DFT results

compound & symmetry & case & theory & remark & result \\
\hline
interstitial Sc in organosilicate glass (SiCOH) with a CH3/Si ratio of 2/3 & - & charge +2, mean over cells' lowest sites & r2SCAN meta-GGA & the glass is a bond-switching model & Bader charge of Sc 1.65 e; net spin moment 1 μB \\
Ta5N6 & P63/mcm & Sc migration by the interstitial mechanism & r2SCAN meta-GGA & - & Bader charge of Sc (at the transition state) 1.80 e; magnetic moment of Sc (at the transition state) 0 μB; relaxation volume (at the transition state) 14.9 Å³; shortest Sc-N distance (at the transition state) 1.94 Å \\
gallium mononitride & - & $\mathrm{Sc_{Ga}}$-$\mathrm{Cd_{Ga}}$ associate, charge -1, atom: Sc with 4 N at 2.01 to 2.08 Å, part of the defect & r2SCAN meta-GGA & - & Bader charge of Sc (ground state) 1.86 e \\
hafnium zirconate & #7 & $\mathrm{Ta_{Hf}}$-$\mathrm{Sc_{Hf}}$ associate, polar orthorhombic phase, Hf and Zr in alternate (001) planes, charge 0, atom: Sc with 7 O at 2.06 to 2.42 Å, part of the defect & r2SCAN meta-GGA & - & Bader charge of Sc (ground state) 2.12 e \\
4H-carborundum & - & $\mathrm{Sc_{Si}}$-$\mathrm{Be_{Si}}$ associate, 4H polytype, charge -1, on the Si site with 4 C at 1.88 to 1.89 Å, atom: Sc with 5 C at 2.10 to 2.91 Å, part of the defect & r2SCAN meta-GGA & HSE06 may give another structure & Bader charge of Sc (ground state) 1.72 e \\